Simulation summary

- TlYbS2 (R-3m): DFT (r2SCAN) maximum spin moment within an atomic sphere 0.71 Bohr magnetons
- Sc2CPo (P63/mmc): DFT (r2SCAN) shortest Sc–C distance 2.38 angstrom, shortest Sc–Po distance 3.06 angstrom
- K2TeBr6 (P4/mnc): r2SCAN+rVV10 shifted to the HSE06 gap energy at which direct absorption first reaches 1 per micrometre 2.97 eV, theoretical absorption edge offset above E$_g$ 0.26 eV, energy at which direct absorption first reaches 10 per micrometre 3.03 eV, direct-transition absorption coefficient α(589 nm) 0.00 per μm, η$_{max}$ of an ideal 0.5 μm thick solar cell (direct transitions only) 4.4 %
- tetragonal Br2 Cl4 Cs2 Re1 (I4/mmm): r2SCAN+rVV10 absolute local spin moment on Re including SOC 1.79 Bohr magnetons
- monoclinic Co1 Ni1 O8 P2 (P2$_1$/m): r2SCAN+U mean atomic volume 10.8 Å³ per atom
- tetragonal potassium barium cobalt oxide KBa$_2$CoO$_4$ (I4/mmm): r2SCAN+U shortest Co–O distance 1.85 angstrom, shortest K–O distance 2.53 angstrom, shortest Ba–O distance 2.84 angstrom
- orthorhombic Br1 O4 Yb3 (Cmcm): DFT (r2SCAN) avg. Bader charge (Yb) 2.13 e, avg. Bader charge (O) -1.40 e, avg. Bader charge (Br) -0.79 e
- tetragonal FeRh$_2$Zn intermetallic (P4/mmm): DFT (r2SCAN) E$_f$ -0.40 eV atom⁻¹
- monoclinic C$_{10}$H$_{16}$N$_{10}$S$_2$Zn (C2/c): r2SCAN+rVV10 ΔE(VB1–VB2) 0.00 eV
- tetragonal Tm$_2$Cu$_2$In intermetallic (P4/mbm): DFT (r2SCAN) bulk modulus K 83 GPa
- tetragonal As2 Au1 Ge1 (I$\bar{4}$2d): DFT (r2SCAN) plasma frequency 3.70 eV, r.m.s. Fermi speed 5.75 ×10⁵ m/s, resistivity–mean free path product (ρλ) 22.2 ×10⁻¹⁶ Ω m²
- Ti2RhPd (P4/mmm): DFT (r2SCAN) avg. Bader charge (Ti) 1.34 e, avg. Bader charge (Rh) -1.37 e, avg. Bader charge (Pd) -1.32 e